Computed values

When Hf₂ZrIn₃ in Cmmm, #65 is calculated with r2SCAN, the NN Hf–Hf separation is 3.09 Å, the NN In–In separation is 3.11 Å and the Zr–In nearest-neighbor distance is 3.13 Å. When Sc₂Cu₂Al in P4/mbm, #127 is calculated with r2SCAN, the NN Cu–Cu separation is 2.50 Å, the Sc–Cu nearest-neighbor distance is 2.65 Å and the Cu–Al nearest-neighbor distance is 2.76 Å. We ran r2SCAN on DyGa₃ in R3̄m, #166 and found that its NN Ga–Ga separation is 2.62 Å and its Dy–Ga nearest-neighbor distance is 2.96 Å. We ran r2SCAN on Y2Pt4CuP3 in P-4m2 and found that its Pt–P nearest-neighbor distance is 2.29 Å, its Pt–Cu nearest-neighbor distance is 2.43 Å and its Y–P nearest-neighbor distance is 3.16 Å. When Sr₂SnGe₂ in Cmmm, #65 is calculated with r2SCAN, the NN Ge–Ge separation is 2.51 Å, the Sn–Ge nearest-neighbor distance is 3.00 Å and the Sr–Ge nearest-neighbor distance is 3.27 Å. When V₃Ru₅ in Pbam, #55 is calculated with r2SCAN, the V–Ru nearest-neighbor distance is 2.42 Å. We ran r²SCAN+rVV10 on Rb₃BeCl₅ in I4/mcm, #140 and found that its Be–Cl nearest-neighbor distance is 2.03 Å and its Rb–Cl nearest-neighbor distance is 3.24 Å. We ran r2SCAN on NbRu₂Pt in P4/mmm, #123 and found that its Nb–Ru nearest-neighbor distance is 2.75 Å and its Ru–Pt nearest-neighbor distance is 2.75 Å. When NaHg₂GaF₈ in P2/m, #10 is calculated with r2SCAN, the Ga–F nearest-neighbor distance is 1.89 Å, the Na–F nearest-neighbor distance is 2.16 Å and the Hg–F nearest-neighbor distance is 2.24 Å. When PuSi₂ in P6/mmm, #191 is calculated with r2SCAN, the NN Si–Si separation is 2.32 Å and the Pu–Si nearest-neighbor distance is 3.07 Å. When Co₂FeSe₄ in C2/m, #12 is calculated with r2SCAN, the Co–Se nearest-neighbor distance is 2.35 Å and the Fe–Se nearest-neighbor distance is 2.52 Å. We ran r2SCAN on Y3Rh9Ga3Si2 in P-62m and found that its Rh–Si nearest-neighbor distance is 2.37 Å, its Rh–Ga nearest-neighbor distance is 2.60 Å and its Y–Rh nearest-neighbor distance is 2.80 Å. When CaCu₄Si₃ in P4/mmm, #123 is calculated with r2SCAN, the NN Si–Si separation is 2.34 Å, the Cu–Si nearest-neighbor distance is 2.38 Å and the Ca–Si nearest-neighbor distance is 3.07 Å. When LiBaRh₂As₂ in P3̄m1, #164 is calculated with r2SCAN, the Rh–As nearest-neighbor distance is 2.42 Å, the Li–Rh nearest-neighbor distance is 2.61 Å and the Ba–As nearest-neighbor distance is 3.33 Å. We ran r²SCAN+rVV10 on Ta₂IrSe₆ in C2/m, #12 and found that its Ta–Se nearest-neighbor distance is 2.47 Å and its Ir–Se nearest-neighbor distance is 2.54 Å. We ran r2SCAN on VMo2B2 in Cmmm and found that its NN B–B separation is 1.84 Å, its Mo–B nearest-neighbor distance is 2.32 Å and its V–B nearest-neighbor distance is 2.34 Å. We ran r2SCAN on Cr2Mn2Fe2GeSi in P-4m2 and found that its Cr–Fe nearest-neighbor distance is 2.59 Å, its Fe–Si nearest-neighbor distance is 2.59 Å, its Cr–Mn nearest-neighbor distance is 2.61 Å and its Cr–Ge nearest-neighbor distance is 2.64 Å. When Pd₂Au₃Sn₂ in C2/m, #12 is calculated with r2SCAN, the Pd–Sn nearest-neighbor distance is 2.70 Å and the NN Au–Au separation is 2.84 Å. We ran r²SCAN+U+rVV10 on K₂MnGeBr₆ in R3̄, #148 and found that its Mn–Br nearest-neighbor distance is 2.67 Å, its Ge–Br nearest-neighbor distance is 2.77 Å and its K–Br nearest-neighbor distance is 3.25 Å. When MgSe₂ in R3̄m, #166 is calculated with r2SCAN, the NN Se–Se separation is 2.38 Å and the Mg–Se nearest-neighbor distance is 2.73 Å. When La₃Ru₂Ag in P4/mmm, #123 is calculated with r2SCAN, the La–Ru nearest-neighbor distance is 3.00 Å and the La–Ag nearest-neighbor distance is 3.36 Å. When Ba2Au7Al in P-4m2 is calculated with r2SCAN, the Au–Al nearest-neighbor distance is 2.69 Å, the NN Au–Au separation is 2.69 Å and the Ba–Au nearest-neighbor distance is 3.44 Å. When C₁₈H₁₅NO₃ in P1̄, #2 is calculated with r²SCAN+rVV10, the C–H nearest-neighbor distance is 1.08 Å, the C–O nearest-neighbor distance is 1.23 Å, the C–N nearest-neighbor distance is 1.33 Å and the NN C–C separation is 1.38 Å. When MoMn₂Co in Fm3̄m, #225 is calculated with r2SCAN, the Mn–Co nearest-neighbor distance is 2.55 Å and the Mo–Mn nearest-neighbor distance is 2.55 Å. When C₁₁H₈Cl₂N₂O₂ in P1̄, #2 is calculated with r²SCAN+rVV10, the C–H nearest-neighbor distance is 1.08 Å, the C–O nearest-neighbor distance is 1.21 Å, the C–N nearest-neighbor distance is 1.32 Å, the NN C–C separation is 1.37 Å, the NN N–N separation is 1.37 Å and the C–Cl nearest-neighbor distance is 1.73 Å. When DyHoO₂Te in P2₁/m, #11 is calculated with r2SCAN, the Ho–O nearest-neighbor distance is 2.20 Å, the Dy–O nearest-neighbor distance is 2.24 Å and the Dy–Te nearest-neighbor distance is 3.15 Å. We ran r²SCAN+rVV10 on C14H15F6IrO in P-1 and found that its H–C nearest-neighbor distance is 1.09 Å, its C–O nearest-neighbor distance is 1.15 Å, its C–F nearest-neighbor distance is 1.33 Å, its NN C–C separation is 1.43 Å and its Ir–C nearest-neighbor distance is 1.84 Å. When CsCu₂TaS₄ in Ama2, #40 is calculated with r²SCAN+rVV10, the Ta–S nearest-neighbor distance is 2.28 Å, the Cu–S nearest-neighbor distance is 2.31 Å and the Cs–S nearest-neighbor distance is 3.56 Å. When PuZn₂ in Fd3̄m, #227 is calculated with r2SCAN, the NN Zn–Zn separation is 2.71 Å and the Pu–Zn nearest-neighbor distance is 3.18 Å. We ran r²SCAN+U on ZnMnO₃ in C2/m, #12 and found that its Mn–O nearest-neighbor distance is 1.90 Å and its Zn–O nearest-neighbor distance is 2.05 Å. When MgCrP₂O₇ in P1̄, #2 is calculated with r²SCAN+U, the P–O nearest-neighbor distance is 1.50 Å, the Cr–O nearest-neighbor distance is 1.98 Å and the Mg–O nearest-neighbor distance is 1.99 Å. We ran r2SCAN on SrRh₃Al₂ in P6/mmm, #191 and found that its Rh–Al nearest-neighbor distance is 2.49 Å and its Sr–Al nearest-neighbor distance is 3.31 Å.